First-principles data

r2SCAN predicts that ordered Sn0.5Si0.5O2 (#216) has a volume of 22.2 Å³/atom.